Computed values

Within one-shot HSE06 on r2SCAN+rVV10 orbitals and geometries, a free-standing (111) film of 5 cation layers cut from polar orthorhombic (Pca21) ZrO2 (polar axis c, with 3 HCl taken up on each face per 46 Å² cell) (remark: not checked against measurements; it may have no barrier to the lower form; sensitive to the arrangement of H; only metastable; the k-mesh can miss a band edge) is found to have an E_ea relative to the bulk conduction-band edge (positively polarised face) of 2.23 eV and an E_ea relative to the bulk conduction-band edge (negatively polarised face) of 4.24 eV.

a polar o-phase (Pca21) HfO2 (010) film with 6 layers of metal ions and vacuum on both sides (c as the polar axis, uptake of 2 HF per surface in a 26 Å² cell) was studied in HSE06 on r2SCAN+rVV10 geometries (remark: not checked against measurements; sensitive to the arrangement of H; the k-mesh can miss a band edge), where its bulk-referenced electron affinity (average of the two surfaces) equals 2.54 eV.

Within HSE06 on r2SCAN+rVV10 geometries, a polar o-phase (Pca21) Hf0.5Zr0.5O2 (011) film with 4 layers of metal ions and vacuum on both sides ([001] polar axis, Hf and Zr on alternating atomic planes, pristine surfaces) (remark: not checked against measurements; it may have no barrier to the lower form; only metastable; the k-mesh can miss a band edge) is found to have an E_ea relative to the bulk conduction-band edge (positively polarised face) of 1.24 eV and an E_ea relative to the bulk conduction-band edge (negatively polarised face) of 1.78 eV.